crystal	case	theory	remark	¹⁷O quadrupolar coupling constant C_Q [MHz]	EFG tensor asymmetry
amorphous InGaZnO₄ with a low mass density of 5.53 g cm⁻³	O atom (bonded to 2 In and 2 Zn at 2.02 to 2.22 Å), quenched sample no. 6, free of defects	r2SCAN	such values missed their lab check; a learned potential made the glass	1.47	0.18